DFT results

crystal  case  theory  remark  C_Q (e²qQ/h) of ¹¹⁵In [MHz]
amorphous InGaZnO4 of low density (5.24 g/cm³)  In atom (bonded to 6 O at 2.10 to 2.51 Å), defect-free, quenched sample 2  LAK on r2SCAN geometries  such values missed their lab check, which had only other elements; a learned potential made the glass  175